{"compound": "InGaP2(110) covered by LaSi", "method": "DFT (r2SCAN)", "γ_int [J m⁻²]": -1.27}
{"compound": "VSi2 on SiGe(110)", "method": "DFT (r2SCAN)", "γ_int [J m⁻²]": 1.75}
{"compound": "InAs(110) covered by Cu", "method": "DFT (r2SCAN)", "γ_int [J m⁻²]": 1.02}
{"compound": "AlGaAs2(001) covered by HfSi", "method": "DFT (r2SCAN)", "γ_int [J m⁻²]": 1.02}